diffusion Monte Carlo on cohesion (with LDA's fixed nodes) predicts that Sr2OIF in Cmme has a DMC cohesive energy of 4.77 eV per atom.
diffusion Monte Carlo on cohesion (with LDA's fixed nodes) gives RbSb in P21/c a DMC cohesive energy of 2.26 eV per atom.
diffusion Monte Carlo on cohesion (with LDA's fixed nodes) gives GeB₄O₇ in P1, no. 1 a DMC cohesive energy of 6.29 eV per atom.
Measurements on As2Se3 (phase not stated) find a cohesive energy of 2.93 eV per atom (heats of formation). diffusion Monte Carlo on cohesion (with LDA's fixed nodes) gives As₂Se₃ (arsenic(III) selenide) in P3̄m1, no. 164 a DMC cohesive energy of 2.71 eV per atom.
diffusion Monte Carlo on cohesion (with LDA's fixed nodes) predicts that ScNaS₂ in R3̄m, no. 166 has a DMC cohesive energy of 4.66 eV per atom.
As measured, AgCl (Fm-3m) has a cohesive energy of 533.3 kJ/mol, or 2.7636 eV per atom (298 K). diffusion Monte Carlo on cohesion (with LDA's fixed nodes) gives rock-salt AgCl in Fm-3m a DMC cohesive energy of 2.62 eV per atom.
diffusion Monte Carlo on cohesion (with LDA's fixed nodes) predicts that SiCl₂ (silicon dichloride) in Pnma, no. 62 has a DMC cohesive energy of 3.63 eV per atom.
diffusion Monte Carlo on cohesion (with LDA's fixed nodes) gives RbPCl₆ in R3̄m, no. 166 a DMC cohesive energy of 2.58 eV per atom.